Q: What does LDA give for tetragonal ZrF4 (space group No. 141)?
A: The calculated widest DOS gap near the Fermi level EF is 5.845 eV and the calculated electronic gap between occupied and empty levels is 5.845 eV.

Q: What does r²SCAN give for a Pb-for-Tl substitution (Pb_Tl) in tetragonal VTlCs2Se4 (space group No. 121) (1-in-4 replacement)?
A: The calculated widest DOS gap near the Fermi level EF is 1.229 eV and the calculated electronic gap between occupied and empty levels is 0.273 eV.

Q: What does HISS give for neutral Mg on the Zn site (MgZn) (site 1 of 2) in trigonal Zn4CdMgO6 (space group No. 143) (supercell of 36 atoms)?
A: The calculated widest DOS gap near the Fermi level EF is 3.598 eV and the calculated electronic gap between occupied and empty levels is 3.598 eV.

Task: estimate the PBE0 result for a neutral Al vacancy (site 2 of 3) in In2Al3P5 (space group Cm) (30-atom cell) (remark: doubtful: the moment doesn't fit the electron count, so bands are partly filled on this k-mesh).
Answer: calculated widest DOS gap near the Fermi level EF 1.308 eV, calculated electronic gap between occupied and empty levels 0.000 eV, net spin magnetisation per cell 2 μ_B and largest atomic spin magnetic moment 0.271 μ_B

Task: estimate the HSE06 result for a Si-for-Al substitution (SiAl) in cubic AlRhZrMg (space group No. 216) (1-in-8 replacement).
Answer: calculated widest DOS gap near the Fermi level EF 0.878 eV and calculated electronic gap between occupied and empty levels 0.000 eV

Task: estimate the HSE06 result for a neutral H monovacancy (VH) (1-fold site) in tetragonal PdK3H5 (space group No. 127) (supercell of 36 atoms).
Answer: calculated widest DOS gap near the Fermi level EF 1.543 eV, calculated electronic gap between occupied and empty levels 1.543 eV, net spin magnetisation per cell 1 μ_B and largest atomic spin magnetic moment 0.206 μ_B

Q: What does HSE06 give for a N-for-S substitution (NS) in trigonal Ba3SSe2 (space group No. 164) (1-in-4 replacement)?
A: The calculated widest DOS gap near the Fermi level EF is 2.039 eV, the calculated electronic gap between occupied and empty levels is 2.039 eV, the net spin magnetisation per cell is 1 μ_B and the largest atomic spin magnetic moment is 0.577 μ_B.

Task: estimate the DD-r2SCANH result for rhombohedral InNa3Cl6 (space group No. 148).
Answer: calculated widest DOS gap near the Fermi level EF 7.112 eV and calculated electronic gap between occupied and empty levels 7.112 eV